First-principles data

Calculations on Ta₅MoIr₆ (space group Cm, monoclinic) (intermediate defect pair) with SCAN+rVV10 yield an electronic DOS in a window of about ±0.4 eV centered on the Fermi energy of 0.657 states/eV per atom. Calculations on Sc substituting for Cu in CaCu2O3 (space group Pmmn) (6.25% Sc) with HSE06 (remark: doubtful: it relaxed to a cell whose proportions differ from the given one's by over 8%) yield an electronic DOS in a window of about ±0.4 eV centered on the Fermi energy of 0.171 states/eV per atom. With rev-vdW-DF2, we obtain for a neutral Zn-on-Sc antisite in LaScZn4 (space group F-43m) (24-atom cell) an electronic DOS in a window of about ±0.4 eV centered on the Fermi energy of 0.669 states/eV per atom. Calculations on a neutral H interstitial in Mn₂NiGe (space group P4/mmm, tetragonal) (32-site supercell) with r2SCAN+rVV10 yield an electronic DOS in a window of about ±0.4 eV centered on the Fermi energy of 0.647 states/eV per atom, a spin polarization P close to the Fermi level of -22.53 %, a net spin magnetization integrated over the cell of 60.51 Bohr magnetons and a maximum local spin moment of 3.710 Bohr magnetons. With r2SCAN, we obtain for substitutional Cr on the Mn site in beta-MnO₂ (space group P4₂/mnm, tetragonal) (1 in every 8 substituted) an electronic DOS in a window of about ±0.4 eV centered on the Fermi energy of 0.085 states/eV per atom, a spin polarization P close to the Fermi level of -69.95 %, a net spin magnetization integrated over the cell of 1 Bohr magnetons and a maximum local spin moment of 2.394 Bohr magnetons. With HSE06, we obtain for NbWS2Se2 (space group P3m1) an electronic DOS in a window of about ±0.4 eV centered on the Fermi energy of 0.310 states/eV per atom. Calculations on substitutional Ga on the Au site (8-fold site) in Sr₃Au₉Ag₂ (space group C2/m, monoclinic) (1 in every 18 substituted) with HSE06 yield an electronic DOS in a window of about ±0.4 eV centered on the Fermi energy of 0.275 states/eV per atom. Calculations on substitutional Pd on the Ni site in TiRh₂Ni (space group P4/mmm, tetragonal) (1 in every 8 substituted) with PBEsol yield an electronic DOS in a window of about ±0.4 eV centered on the Fermi energy of 0.874 states/eV per atom. With HSE06, we obtain for substitutional Hg on the In site in MgHf₄InC₂ (space group P-6m2, hexagonal) (1 in every 4 substituted) an electronic DOS in a window of about ±0.4 eV centered on the Fermi energy of 0.383 states/eV per atom. Calculations on substitutional Hg on the Ga site in Sc₂Ag₃Ga₂ (space group C2/m, monoclinic) (1 in every 8 substituted) with PBEsol yield an electronic DOS in a window of about ±0.4 eV centered on the Fermi energy of 0.575 states/eV per atom. Calculations on a neutral Nb vacancy in K2NbRuO6 (space group Fm-3m) (40-atom cell) with HSE06 (remark: doubtful: the cells may be in different spin or electronic states, so their differences needn't come from the stated change) yield an electronic DOS in a window of about ±0.4 eV centered on the Fermi energy of 0.133 states/eV per atom. Calculations on PtTeSe₂S₂ (space group P1, triclinic) with rVV10 yield an electronic DOS in a window of about ±0.4 eV centered on the Fermi energy of 0.313 states/eV per atom, a GH of 15.91 GPa, a Hill Young's modulus EH of 41.42 GPa, a ΔE_mix vs. C2/m PtTeSe₄ and C2/m PtTeS₄ of 2.160 meV atom⁻¹ and a Hill-averaged Poisson ratio of 0.301.